Computed values

Formula	Space group	Functional	Result
KNiPu2S4	Cmcm	DFT-r2SCAN	spontaneous magnetization 0.56 T; spin polarization ratio at the Fermi level 100 %
BaSr8Ca3	P-31m	DFT-r2SCAN	spontaneous magnetization 0.029 T; spin polarization ratio at the Fermi level -34 %
cubic GdRuGa₃	Pm3̄m	DFT-r2SCAN	spontaneous magnetization 0.31 T; spin polarization ratio at the Fermi level 5 %
rhombohedral Cr₃SnS₈	R3̄m	DFT-r2SCAN	spontaneous magnetization 0.31 T; spin polarization ratio at the Fermi level 71 %
rhombohedral Ag₇SiF₁₂	R3̄	DFT-r2SCAN	spontaneous magnetization 0.039 T; spin polarization ratio at the Fermi level -62 %
rhombohedral Ba₄YRe₂O₁₂	R3̄m	DFT-r2SCAN	spontaneous magnetization 0.042 T; spin polarization ratio at the Fermi level 96 %
rhombohedral Cs₂ZnV₃F₁₂	R3̄m	r2SCAN+U	spontaneous magnetization 0.29 T; spin polarization ratio at the Fermi level 100 %
triclinic K₂PtPu₃O₁₂	P1	DFT-r2SCAN	spontaneous magnetization 0.072 T